Simulation summary

monoclinic Sr₃BaN₂FBr in No. 10 by HSE06 => mixing energy relative to Ba₄N₂FBr and Sr₄N₂FBr in the R3̄m structure 10.42 meV atom⁻¹
monoclinic SrBa₃N₂FBr in No. 6 by r2SCAN => mixing energy relative to Ba₄N₂FBr and Sr₄N₂FBr in the R3̄m structure 8.454 meV atom⁻¹